Computed values

[hybrid DFT (HSE06)] ordered Cu2FeSi0.5Ge0.5S4 in Pm: calculated density = 4.005 g/cm^3, nearest-neighbor distance averaged over all atoms = 2.238 Å, lattice parameter a = 6.182 Å, length of lattice vector b = 7.503 Å, c lattice constant = 6.464 Å, angle β between the conventional lattice vectors a and c = 90.12 degrees
[HISS] Zr3VRu4 in Im-3m: calculated VBM–CBM gap = 0.0 eV
[BEEF-vdW] Pd2HfLa in P4/mmm: volume per atom = 22 Å^3/atom
[DFT (PBEsol)] MgS2 in Pa-3, +2% (001) biaxial strain: volume per atom = 19 Å^3/atom
[DFT (r2SCAN)] Zn3AuCa2 in R-3m: formation enthalpy = -0.4 eV/atom
[DFT (PBEsol)] ZnCo4Sc in F-43m, uniaxial ε_[111] = +4.5%, ε_⊥ = 0: magnetization M = 0.8 μB per atom
[HSE06+D3] CdI2-type nickel(IV) oxide (remark: without LO-TO splitting): ω_max(Γ) = 711 cm^-1
[DFT (r2SCAN)] Zn2Cd2MgSr in P-3m1: calculated density = 5.557 g/cm^3, nearest-neighbor distance averaged over all atoms = 2.871 Å, lattice parameter a = 4.624 Å, c lattice constant = 7.546 Å, average Cd-site bond length (7 nearest neighbors) = 2.863 Å
[DFT (PBEsol)] PdV2 in Fd-3m: volume per atom = 13 Å^3/atom
[DFT (PBEsol)] SiC (carborundum) in I2_12_12_1, +1% (001) biaxial strain: lowest Γ-point phonon frequency excluding acoustic modes (imaginary reported as negative) = 221.6 cm^-1
[DFT (PBEsol)] CaK2H3F in Immm: total (electronic + ionic) dielectric constant = 16
[HSE12s] Ga6AuLa in P4/mmm, under an applied pressure of 10 GPa: volume per atom = 18 Å^3/atom